DFT results

crystal; symmetry; system; theory; result
trigonal ReTaS3Se; P3m1, trigonal; -; revTPSS; density of states within about 0.2 eV of the Fermi level 0.673 states/eV per atom
tetragonal OsLaSi3; I4mm, tetragonal; -1% (001) biaxial strain; HSE; "density of states within about 0.2 eV of the Fermi level 0.300 states/eV per atom; energy relative to the unstrained cell 2.625 meV/atom; mean in-plane stress, positive in tension -2.419 GPa"
tetragonal RuNb3; P4/mmm, tetragonal; -; LDA (VWN); "density of states within about 0.2 eV of the Fermi level 0.711 states/eV per atom; mean Fermi velocity 4.365 10⁵ m/s"
FePt2Zn; P4/mmm; -; HSE; "density of states within about 0.2 eV of the Fermi level 0.279 states/eV per atom; spin polarisation near the Fermi level -27.44 %; largest spin moment on one atom 3.564 μB"
rhombohedral Ti3C; R-3c, rhombohedral; -; vdW-DF2; density of states within about 0.2 eV of the Fermi level 0.963 states/eV per atom
tetragonal Ni2Nb3; I4/mmm, tetragonal; in the Nb3Pd2 lattice; DFT-LDA; density of states within about 0.2 eV of the Fermi level 1.070 states/eV per atom
monoclinic Cu2Pd; C2/m, monoclinic; under 2 GPa pressure; r²SCAN; density of states within about 0.2 eV of the Fermi level 0.308 states/eV per atom
rhombohedral Hf2CTe; R-3m, rhombohedral; -; HSEsol; "density of states within about 0.2 eV of the Fermi level 0.280 states/eV per atom; mean Fermi velocity 3.920 10⁵ m/s"
cubic Pd3Zr; Pm-3m, cubic; -; r²SCAN; "density of states within about 0.2 eV of the Fermi level 0.411 states/eV per atom; mean Fermi velocity 2.601 10⁵ m/s"
LaAu2ZnSi; I-4m2; -; HSE; density of states within about 0.2 eV of the Fermi level 0.336 states/eV per atom
Co2HfSi2; I4/mmm; -; vdW-DF3-opt2; density of states within about 0.2 eV of the Fermi level 0.538 states/eV per atom
RhPd; P3m1; -; vdW-DF3-opt2; "density of states within about 0.2 eV of the Fermi level 1.783 states/eV per atom; mean Fermi velocity 2.680 10⁵ m/s"